First-principles data

monoclinic hafnium dioxide (P2₁/c), Si(Hf), total magnetic moment 0 μB for q = 0 and 1 μB for q = -1, metastable configuration at q = 0 / DD-r2SCAN + one-dimensional multiphonon theory with HSE06 coupling (remark: one vibration describes it poorly; the carrier changes its orbital on the way; from an extrapolated curve; such values missed their lab check badly, and real capture can be far faster) / direct nonradiative multiphonon electron capture cross section at room temperature, initial charge state 0 6.3e-19 cm²
diamond cubic elemental silicon (Fd3̄m), Pb(Si) / r2SCAN (remark: may be far off, from a poor partition) / Bader charge on Pb for defect charge state q = 0 -0.19 e
gaseous Al(SH)3, name: tris(sulfanyl)aluminium / binary-encounter-Bethe (BEB) theory on Hartree-Fock orbitals with an ωB97M-V threshold (remark: not checked against measurements) / Maxwell-averaged electron ionisation rate coefficient ⟨σv⟩ at Te = 2 eV 4.8e-16 m³/s / Maxwell-averaged electron ionisation rate coefficient ⟨σv⟩ at Te = 3 eV 3.9e-15 m³/s / Maxwell-averaged electron ionisation rate coefficient ⟨σv⟩ at Te = 5 eV 2.4e-14 m³/s / Maxwell-averaged electron ionisation rate coefficient ⟨σv⟩ at Te = 10 eV 1.2e-13 m³/s
bilayer of α-In2Se3 (fourfold side down) on α-In2Se3 (fourfold side up) sliding from AcBbA BaAcB to AcBbA CbBaC stacking, stacking listed bottom to top, anions in uppercase / r2SCAN+rVV10 (remark: not checked against measurements; a change to the β form may be easier than sliding) / sliding barrier (out of AcBbA CbBaC stacking) 20.28 meV per unit cell / sliding barrier per area (out of AcBbA CbBaC stacking) 1.444 meV/Å² / sliding barrier (out of AcBbA BaAcB stacking) 19.33 meV per unit cell
gas-phase ion-pair formation e⁻ + SnCl4(OMe2) → SnCl3(OMe2)⁺ + Cl⁻ + e⁻ / B2GP-PLYP-D3(BJ)//ωB97X-D3(BJ) (remark: not checked against measurements) / 0 K thermochemical limit for the reaction 6.78 eV
Sb adatom on free-standing 1H-MoSe₂ monolayer with a Mo monovacancy, adsorbed state, 80-atom supercell of the sheet / r2SCAN+rVV10 / top filled electronic level, measured from the vacuum level on the side where the atom sits -4.97 eV / E_LUMO vs. vacuum level on the side with the atom -4.45 eV
the gas-phase reaction SeH(CF3) → Se + CHF3 / ωB97M(2)//ωB97M-V (remark: not checked against measurements; the products need a change of spin) / Δ‡H at 298 K (one step) 263.0 kJ mol⁻¹
O vacancy near the amorphous Al₂O₃/amorphous InGaZn₄O₇ interface, 0.2 Å into the amorphous Al2O3 from interface 1, total charge 0, reaction: the O vacancy + H2 → 2 H on its cations / HISS + transition-state theory with a kT/h prefactor (remark: one path at one site in one model; not checked against measurements) / log10 kf (kf in s⁻¹, ZPE-corrected) at 125 °C 7.3 / log10 kf (kf in s⁻¹, ZPE-corrected) at 400 °C 9.8 / log10 k_−1 (k_−1 in s⁻¹, reverse step, ZPE-corrected) at 125 °C -7.2 / log10 k_−1 (k_−1 in s⁻¹, reverse step, ZPE-corrected) at 400 °C 1.2
arsenic substituted for silicon at the (114)[11̄0] symmetrical tilt grain boundary in C11b-structured MoSi₂, areal solute density 1/0.81 nm⁻² / r2SCAN (remark: not checked against measurements) / solute binding energy at the most stable site relative to a substitutional site in bulk MoSi₂, negative if bound -0.57 eV
Si-Ge bond oxidation in SiGe (modeled as a Si(GeH₃)₃-GeH₃ cluster) by peracetic acid (PAA) in aqueous solution, one-step oxidation pathway at c_etchant = 1 M, model with 3 additional explicit H₂O / LC-ωPBE-D3(BJ)/SMD//B3LYP-D4 (remark: this method missed its lab check) / ΔGRC relative to isolated reactants (T = 25 °C) 18.2 kJ mol⁻¹ / Gibbs energy of the transition state relative to the separated reactants (Si-O forms, Ge-O forms, Si-Ge breaks, O-O breaks and H transfer, 25 °C) 152.2 kJ/mol / ΔGPC relative to isolated reactants (T = 25 °C) -375.9 kJ mol⁻¹
SiMe2(NMe2)2 adsorbed on β-Si3N4(0001) with 6.0 NH2 and 6.0 NH per nm², associative (non-dissociative) adsorption at 0.67 nm⁻² / HSE06-D3//r2SCAN+rVV10 (remark: not checked against measurements) / energy of adsorption, negative when adsorption is favorable -0.66 eV
D022-TiGa₃ / LAK (remark: not checked against measurements) / total Fermi surface area, summed over both spins 21.3 Å⁻² / average Fermi velocity 7.05 ×10⁵ m/s / density of states at the Fermi level 0.312 states/(eV atom)
corundum (aluminium oxide), Feᵢ, charge +3, spin 1/2, about Ci symmetry, nucleus: O with 1 Fe at 1.88 Å and 4 Al at 1.91 to 2.15 Å, 1.88 Å from the atom with the most spin, mean of 2 alike / r2SCAN on HSE06 geometries (remark: in a test radical the isotropic part was over 25% off the all-electron value) / isotropic ¹⁷O HFCC -0.39 MHz / anisotropic ¹⁷O hyperfine coupling constant b (A∥ = a + 2b) -3.92 MHz
clean (110) surface of tungsten, S atom (in C4H9S; bonded to C, and to 3 W of the surface) of reacted BuSH (split into C4H9S (on W) and H (on W)), 0.88 nm⁻² coverage / r2SCAN+rVV10 (remark: other products may be lower) / r(S-C) 1.85 angstrom / shortest adsorbate–surface S–W distance 2.40 angstrom / d_max(S–W_surf) 2.45 angstrom / z coordinate relative to the highest non-hydrogen atom of the slab without adsorbate 1.7 angstrom
α-cristobalite SiO2(101) with 4.9 single silanols per nm², reaction O-Zr(C5H5)(NMe2)2* + NH2 → O-Zr(C5H5)(NMe2)(NMeCH2)* + NH3 (hydrogen abstraction by a radical; following O-H* + ZrCp(NMe2)3 → O-Zr(C5H5)(NMe2)2* + HNMe2; the grafted Zr is bonded to one O of the surface), 1.63 nm² cell / HSE06-D3(BJ)//r2SCAN+rVV10 / computed thin-slab band gap including surface states before the reaction 4.97 eV / highest occupied level of the slab relative to the vacuum level before the reaction -5.95 eV / energy of the slab's lowest unoccupied state relative to the vacuum level before reaction -0.98 eV / computed transition-state bandgap of the thin slab with surface states included 2.66 eV / computed E_gap (thin slab, incl. surface states, after reaction, any gas product removed) 2.14 eV / E_HOMO − E_vac of the slab after the reaction step with any gaseous product removed -4.07 eV
GaN (0001) face covered with adsorbed hydrogen, neutral Sc atom on Ga's site, 3/4 ML H, 1.05 nm² supercell / r2SCAN+rVV10 / mean length of the Sc atom's bonds to the host (in the top atomic layer (a covered site)) 2.09 Å / mean length of the Sc atom's bonds to the host (in the top atomic layer (a threefold site)) 2.04 Å / mean distance from Sc in the third atomic layer to its bonded host neighbours 2.07 angstrom / mean length of the Sc atom's bonds to the host (in the fifth atomic layer) 2.07 Å